Simulation summary

Crystal  Symmetry  Case  Functional  Near-Fermi-level density of states (DOS, window half-width ≈ 0.4 eV) [states/eV per atom]
ScRu2Ga2  P4/mbm  Ge substituting for Ga, 1 in 12  DFT-PBEsol  0.434